[HSE06 hybrid DFT] O vacancy with added N near the amorphous HfO2/amorphous In3GaZn2O8 interface, 0.5 Å into the a-In3GaZn2O8 from interface 2 (remark: one site in one model; a metastable level; the glass itself may hold the carrier; includes a wider rearrangement of the stack; this method missed its lab check): thermodynamic charge-state transition energy (+4/+3) measured from the valence band top of amorphous In3GaZn2O8 = 1.95 eV
[TASK] C on O's site near the interface of amorphous Al2O3 on amorphous In3GaZn2O8, 0.3 Å into the amorphous Al2O3 from interface 1 (remark: one site in one model; includes a wider rearrangement of the stack; an unsure charge correction; the same calculation in HSE06 missed its lab check): thermodynamic charge-state transition energy (+6/+4) measured from the valence band top of amorphous In3GaZn2O8 = 1.68 eV